Task: estimate the r2SCAN+D3(BJ) result for monoclinic GaSeI (P2_1/m).
Answer: average distance from the I site to the atoms in its nearest-neighbour shell 2.482 Å